elementary step CH3NHCCH2* + * → CH2CNHCH2* + H* on Rh(111); RPBE//rev-vdW-DF2; activation barrier from the adsorbed reactant 0.79 eV